Simulation summary

gas-phase reaction SiFI3 → SiFI2 + I; a collision-limit estimate on CCSD(T)//PBE0-D3(BJ) with Lindemann falloff (remark: not checked against measurements); lg(k_upper / s⁻¹) at 300 °C, 100 Pa of N2 -10.9
the gas-phase reaction BH2N(C(CH3)(NCH3))(CH3) → BH2N(C(CH3)(N))(CH3) + CH3; a collision-limit estimate on ωB97M-V//PBE0-D3(BJ) with Lindemann falloff (remark: not checked against measurements); lg(k_upper / s⁻¹) at 300 °C, 100 Pa of N2 -10.9
the gas-phase reaction Al(iPr-amd)Cl2 → Al(CH3)Cl2 + CH3CH(CH3)NC(CH3)NCHCH3, iPr-amd: N,N'-diisopropylacetamidinate; transition-state theory on ωB97M-V//PBE0-D3(BJ) with Lindemann falloff (remark: this method missed its lab check on main-group rates; the saddle lies below the separated products; a bond opens before this saddle, over an unknown barrier); lg(k_upper / s⁻¹) at 300 °C, 100 Pa of N2 -10.8
gas-phase reaction AlH2(N(CH3)2) → AlH2 + N(CH3)2; a collision-limit estimate on PBE0-D3(BJ) with Lindemann falloff (remark: not checked against measurements); lg(k_upper / s⁻¹) at 300 °C, 100 Pa of N2 -15.3
gas-phase reaction WOCl3 → WCl3 + O; a collision-limit estimate on PBE0-D3(BJ) with Lindemann falloff (remark: not checked against measurements); lg(k_upper / s⁻¹) at 300 °C, 100 Pa of N2 -42.5
gas-phase reaction Al(EtCp)(CH3)2 → Al(CH3)2 + EtCp; a collision-limit estimate on PBE0-D3(BJ) with Lindemann falloff (remark: not checked against measurements); lg(k_upper / s⁻¹) at 300 °C, 100 Pa of N2 -9.3
gas-phase reaction O3 → O2 + O; a collision-limit estimate on CCSD(T)//PBE0-D3(BJ) with Lindemann falloff (remark: not checked against measurements; the program warned about an electronic state); lg(k_upper / s⁻¹) at 300 °C, 100 Pa of N2 -0.3
gas-phase reaction BHBr2 → BBr2 + H; a collision-limit estimate on PBE0-D3(BJ) with Lindemann falloff (remark: not checked against measurements); lg(k_upper / s⁻¹) at 300 °C, 100 Pa of N2 -25.0
gas-phase reaction SiH3OCH(CH2N(CH3)2)(CH3) → SiH3OCH(CH2NCH3)(CH3) + CH3; a collision-limit estimate on ωB97M(2)//PBE0-D3(BJ) with Lindemann falloff (remark: not checked against measurements); lg(k_upper / s⁻¹) at 300 °C, 100 Pa of N2 -10.7
gas-phase reaction Mo(CH2CHCHCH2)3 → Mo(CH2CHCHCH2)2 + CH2CHCHCH2; a collision-limit estimate on CCSD(T)//PBE0-D3(BJ) with Lindemann falloff (remark: not checked against measurements; a ground state's spin is unsure; the products need a change of spin); lg(k_upper / s⁻¹) at 300 °C, 100 Pa of N2 4.5
gas-phase reaction Al(CH3CH2CH2CH2)(CH3)2 → Al(CH3CH2CH2CH2)(CH3) + CH3; a collision-limit estimate on ωB97M(2)//PBE0-D3(BJ) with Lindemann falloff (remark: not checked against measurements); lg(k_upper / s⁻¹) at 300 °C, 100 Pa of N2 -14.1
the gas-phase reaction PtF2 → PtF + F; a collision-limit estimate on ωB97M-V//PBE0-D3(BJ) with Lindemann falloff (remark: not checked against measurements; spin-orbit coupling is treated only roughly); lg(k_upper / s⁻¹) at 300 °C, 100 Pa of N2 -26.3
gas-phase reaction MoO2(acac)2 → MoO(acac)2 + O, acac: acetylacetonate; a collision-limit estimate on PBE0-D3(BJ) with Lindemann falloff (remark: not checked against measurements; a ground state's spin is unsure; the products need a change of spin); lg(k_upper / s⁻¹) at 300 °C, 100 Pa of N2 -29.1
gas-phase reaction CH3NC(CH3)NCO → CH3C(N)NCO + CH3; a collision-limit estimate on CCSD(T)//PBE0-D3(BJ) with Lindemann falloff (remark: not checked against measurements); lg(k_upper / s⁻¹) at 300 °C, 100 Pa of N2 -11.2
gas-phase reaction Zr(N(CH3)2)4 → Zr(N(CH3)2)3 + N(CH3)2; a collision-limit estimate on ωB97M(2)//PBE0-D3(BJ) with Lindemann falloff (remark: not checked against measurements); lg(k_upper / s⁻¹) at 300 °C, 100 Pa of N2 -14.9
gas-phase reaction Hf(CH3O)(MeCp)2(CH3) → Hf(MeCp)2(CH3) + CH3O; a collision-limit estimate on ωB97M-V//PBE0-D3(BJ) with Lindemann falloff (remark: not checked against measurements); lg(k_upper / s⁻¹) at 300 °C, 100 Pa of N2 -21.0
the gas-phase reaction Zn(C2H5)F → Zn(C2H5) + F; a collision-limit estimate on r2SCAN-D4//PBE0-D3(BJ) with Lindemann falloff (remark: not checked against measurements); lg(k_upper / s⁻¹) at 300 °C, 100 Pa of N2 -31.0
gas-phase reaction WF5 → WF4 + F; a collision-limit estimate on r2SCAN-D4//PBE0-D3(BJ) with Lindemann falloff (remark: not checked against measurements); lg(k_upper / s⁻¹) at 300 °C, 100 Pa of N2 -26.7
gas-phase reaction Al(CH3CH(CH3)O)(C2H5)2 → Al(CH3CH(CH3)O)(C2H5) + C2H5; a collision-limit estimate on PBE0-D3(BJ) with Lindemann falloff (remark: not checked against measurements); lg(k_upper / s⁻¹) at 300 °C, 100 Pa of N2 -7.3
the gas-phase reaction CH2CHI → CH2CH + I; a collision-limit estimate on r2SCAN-D4//PBE0-D3(BJ) with Lindemann falloff (remark: not checked against measurements); lg(k_upper / s⁻¹) at 300 °C, 100 Pa of N2 -9.1
the gas-phase reaction RhH(CO)4 → Rh(CO)4 + H; a collision-limit estimate on PBE0-D3(BJ) with Lindemann falloff (remark: not checked against measurements); lg(k_upper / s⁻¹) at 300 °C, 100 Pa of N2 -7.9
the gas-phase reaction CHCCHO → CHCCO + H; a collision-limit estimate on ωB97M-V//PBE0-D3(BJ) with Lindemann falloff (remark: not checked against measurements); lg(k_upper / s⁻¹) at 300 °C, 100 Pa of N2 -17.9
gas-phase reaction Sc(Me-amd)Cp2 → Sc(Me-amd)Cp + Cp, Me-amd: N,N'-dimethylacetamidinate; a collision-limit estimate on ωB97M(2)//PBE0-D3(BJ) with Lindemann falloff (remark: not checked against measurements); lg(k_upper / s⁻¹) at 300 °C, 100 Pa of N2 -17.3
gas-phase reaction CH3C(O)CHO → CH3CO + HCO; a collision-limit estimate on ωB97M-V//PBE0-D3(BJ) with Lindemann falloff (remark: not checked against measurements); lg(k_upper / s⁻¹) at 300 °C, 100 Pa of N2 -9.1